{"formula": "SiOCH model surface of methylated a-SiO2 (2.8 Si-CH3/nm², 1.4 OH/nm²)", "case": "reaction O-H* + MoCp2H2 → O-MoH2(C5H5)* + CpH (MoCp2H2 = bis(cyclopentadienyl)dihydridomolybdenum), 1.45 nm² cell, gas at 10 Pa", "xc": "transition-state theory on HSE06-D3(BJ)//r2SCAN+rVV10", "remark": "not checked against measurements; one patch of a glass that a learned potential made; the slab may have a lower form", "Arrhenius-form activation energy for release of the gaseous product from the surface at 250 °C [eV]": 1.23, "250 °C desorption rate constant of the gaseous product, as log10(k/s⁻¹)": 7.2}